HSE12s gives the (11-20) surface of CoFe₅ [P-3m1, no. 164] (5.9 Å thick layer) a work function Φ of 4.72 eV.
DFT (PBEsol) predicts that the (101) surface of CaTi2Ir3 [P4/mmm] (8.7 Å film) has a work function Φ of 3.72 eV.
r2SCAN meta-GGA gives the (010) surface of Rh₃Mn₂Ge [Cmmm, no. 65] (12.8 Å thick layer) a work function Φ of 4.60 eV.
HSE06 hybrid DFT predicts that the (110) surface of HfScP₂ [I4₁/amd, no. 141] (5.5 Å thick layer) has a work function Φ of 3.95 eV.
r²SCAN+rVV10 gives the (100) surface of GaNiRuV [I-4m2, no. 119] (7.6 Å thick layer) a work function Φ of 4.81 eV.
MGGAC predicts that the (001) surface of PtV₂ [Fmmm, no. 69] (17.6 Å thick layer) has a work function Φ of 4.91 eV.
r2SCAN meta-GGA predicts that the (010) surface of AuV [P2₁/m, no. 11] (4.1 Å thick layer) has a work function Φ of 4.37 eV.
N12 predicts that the (11-20) surface of ZnNiPdSr [R3m, no. 160] (6.4 Å thick layer) has a work function Φ of 3.19 eV.
r²SCAN+SOC predicts that the (100) surface of IrTi₂Ge₂ [P4/mnc, no. 128] (6.4 Å thick layer) has a work function Φ of 3.88 eV.
HISS gives the (101) surface of Ni₂SrSi₂ [I4/mmm, no. 139] (11.2 Å thick layer) a work function Φ of 4.43 eV.
v2-sregTM predicts that the (110) surface of VTiC [I-42d, no. 122] (9.7 Å thick layer) (remark: doubtful: the cells may be in different spin or electronic states, so their differences needn't come from the stated change) has a work function Φ of 3.22 eV.
HSE06 hybrid DFT predicts that the (111) surface of In₂Zr₆N [Fm-3m, no. 225] (20.6 Å thick layer) has a work function Φ of 4.16 eV.